Calculated properties

amorphous In-Zn-O with In:Zn = 5:1, In atom (bonded to 6 O at 2.09 to 2.33 Å), defect-free, quenched sample 3; HSE06 on r2SCAN geometries (remark: such values missed their lab check, which had only other elements; a learned potential made the glass); quadrupole coupling C_Q of ¹¹⁵In -253 MHz
amorphous indium gallium zinc oxide with an atomic ratio of In:Ga:Zn = 3:2:1, In atom (bonded to 6 O; 3.73 Å from the defect) at an O vacancy (charge +2; the missing O was bonded to 1 In, 1 Ga and 1 Zn; nearest metals In at 2.2 Å, Ga at 2.5 Å, Zn at 2.7 Å, Zn at 2.7 Å and In at 3.5 Å); LAK on r2SCAN geometries (remark: such values missed their lab check, which had only other elements; a learned potential made the glass; the sign means little, as η is near 1); quadrupole coupling C_Q of ¹¹⁵In 59 MHz
amorphous In-Ga oxide (In:Ga = 2:1), In atom (bonded to 5 O; 3.94 Å from the defect) at an O vacancy (charge 0; the missing O was bonded to 2 In and 1 Ga; nearest metals In at 1.7 Å, In at 1.9 Å, Ga at 2.0 Å, In at 3.6 Å and In at 3.8 Å); LAK on r2SCAN geometries (remark: such values missed their lab check, which had only other elements; a learned potential made the glass); quadrupole coupling C_Q of ¹¹⁵In 317 MHz
amorphous indium gallium zinc oxide with an atomic ratio of In:Ga:Zn = 3:1:1, In atom (with a share of the trapped electrons; neighbours O at 2.08, 2.14, 2.23 and 2.28 Å; nearest metal In at 2.76 Å; 2.11 Å from the defect) at an O vacancy with one H 3.6 Å away (charge -1; as H on metal; the missing O was bonded to 2 In and 1 Zn; the metals nearest to the vacant site are In at 1.6 Å, In at 2.1 Å, In at 2.2 Å, Zn at 2.6 Å and Zn at 3.1 Å); LAK on r2SCAN geometries (remark: such values missed their lab check, which had only other elements; a learned potential made the glass; it may ionize in a larger cell; metals trap two of the electrons, and in HSE06 such forms are almost never as stable as charge +1); quadrupole coupling C_Q of ¹¹⁵In -255 MHz; field-gradient asymmetry η 0.06
amorphous In-Ga-Zn oxide (In:Ga:Zn = 10:1:1), In atom (bonded to 5 O; 3.64 Å from the defect) at an O vacancy (charge +2; the missing O was bonded to 2 In and 1 Zn; nearest metals Zn at 1.9 Å, In at 2.2 Å, In at 2.3 Å, In at 3.2 Å and In at 3.5 Å); r²SCAN (remark: such values missed their lab check, which had only other elements; a learned potential made the glass); quadrupole coupling C_Q of ¹¹⁵In -152 MHz; field-gradient asymmetry η 0.33
amorphous In-Zn oxide (In:Zn = 2:1), In atom (bonded to 6 O at 2.12 to 2.37 Å), defect-free, quenched sample 4; HSE06 on r2SCAN geometries (remark: such values missed their lab check, which had only other elements; a learned potential made the glass); quadrupole coupling C_Q of ¹¹⁵In 241 MHz
amorphous In-Ga-O with In:Ga = 3:1, In atom (bonded to 6 O; to 5 O without the defect; 3.70 Å from the defect) at an O vacancy (charge +2; the missing O was bonded to 4 In; nearest metals In at 2.2 Å, In at 2.4 Å, In at 2.7 Å, In at 2.7 Å and In at 3.3 Å); r²SCAN (remark: such values missed their lab check, which had only other elements; a learned potential made the glass; includes a lasting rearrangement of the glass); quadrupole coupling C_Q of ¹¹⁵In 182 MHz; field-gradient asymmetry η 0.70